SiH3(NMe2) adsorbed on bare In0.5Ga0.5As(110), intact molecule, surface coverage 0.69 nm^-2 | r2SCAN+rVV10 (remark: the alloy is an ordered stand-in) | shortest bond from adsorbate N to surface In: 2.41 Å | largest change in Si-N bond length on adsorption: 0.071 Å | largest change in C-N bond length on adsorption: 0.032 Å | largest change in Si-H bond length on adsorption: -0.016 Å
aniline adsorbed on bare bixbyite In2O3(111), intact molecule, surface coverage 0.56 nm^-2 | r2SCAN+rVV10 | shortest bond from adsorbate N to surface In: 2.43 Å | shortest hydrogen bond (N-H···O, from the adsorbate's H to the acceptor): 2.07 Å | largest change in N-H bond length on adsorption: 0.016 Å